DFT results

monoclinic Ba₂ZnAsSb (P2₁/m), (010) surface, 11.5 Å film by vdW-DF3-opt2 => ionization potential 3.8 eV
orthorhombic Mn₄Fe₃NiGe₄ (Imm2) by r2SCAN (remark: doubtful) => energy of formation -0.1 eV per atom
Mg2Cd2S3Te (P3m1), (11-20) surface, 6.3 Å film by r2SCAN+D3(BJ) => surface energy 0.5 J/m²
monoclinic TaMo (C2/m), (100) surface, 11.9 Å film by HISS => work function 3.9 eV
trigonal Ti₂Ru₃Ga (P-3m1), (10-10) surface, 3.7 Å film by HSE06 => work function 4.2 eV
cubic Cu₃N (copper nitride) (Pm-3m), point defect Ir_{Cu}, 1 in 24 by PBEsol (remark: doubtful) => net spin moment of the cell 0.218 μB, largest spin moment on one atom 0.082 μB
Cu3ZnSn2O6 (P4mm) by BEEF-vdW => density of states within about 0.4 eV of the Fermi level 0.414 states/eV per atom
Cs2PbBr4 (C2/m), (100) surface, 18.7 Å film by HISS+SOC (remark: doubtful: it includes the strain energy of another functional's geometry) => surface energy 0.1 J/m²
orthorhombic ordered Ga₀.₄Al₀.₆As₀.₈Sb₀.₂ (Imm2) by PBEsol => mean electron mass 0.08 electron masses
Zr2TiS3Se3, sheet by r2SCAN+rVV10 => ionization potential 6.0 eV
cubic LuPo (lutetium polonide) (Fm-3m) by r2SCAN => density of states within about 0.2 eV of the Fermi level 0.649 states/eV per atom, mean Fermi velocity 7.150 10⁵ m/s
tetragonal Hf₂VPtN (P4/mmm), point defect Va_{Pt}⁰, 30-atom cell by PBEsol (remark: doubtful) => spin polarisation near the Fermi level -5.08 %, net spin moment of the cell 0.206 μB